{"formula": "rhombohedral Pb₃SnO₆", "sg": "R3̄, #148", "xc": "DFT-r2SCAN", "heat of formation [eV per atom]": -1.30}
{"formula": "Sn2PtSeS5", "sg": "Cm", "xc": "rVV10", "heat of formation [eV per atom]": -0.49}
{"formula": "tetragonal ordered Ta₄Al₀.₅Ga₀.₅Ge", "sg": "P422, #89", "xc": "PET-OMat-S (machine-learned potential)", "heat of formation [eV per atom]": -0.25}
{"formula": "cubic VRhCo₄", "sg": "F4̄3m, #216", "xc": "DFT (LDA)", "remark": "doubtful: it includes the strain energy of another functional's geometry", "heat of formation [eV per atom]": 0.01}
{"formula": "tetragonal MgScZr₂", "sg": "P4mm, #99", "xc": "DFT-HSE06", "remark": "doubtful: it includes the strain energy of another functional's geometry", "heat of formation [eV per atom]": 0.00}
{"formula": "CuAu-type AgInS₂", "xc": "PBEsol+D3(BJ)", "heat of formation [eV per atom]": -0.46}
{"formula": "orthorhombic ordered In₀.₂₅Ga₀.₇₅P₀.₂₅As₀.₇₅", "sg": "Pmm2, #25", "xc": "SCAN", "remark": "doubtful: it includes the strain energy of another functional's geometry", "heat of formation [eV per atom]": -0.36}
{"formula": "triclinic ordered PtSn₀.₇₅Si₀.₂₅S", "sg": "P1, #1", "xc": "DFT-PBEsol", "heat of formation [eV per atom]": -0.66}